DFT results

formula & symmetry & theory & result \\
\hline
monoclinic Nb$_3$O$_2$Te$_4$ & C2/m, #12 & r2SCAN+rVV10 & formation energy per atom -1.19 eV atom⁻¹ \\
orthorhombic TiGeSi(010) surface & Cmcm, #63 & the study of adsorption in HSE06+D4 (starting from r2SCAN's structures) & E$_{ads}$(H) from HSE06+D4 0.05 eV \\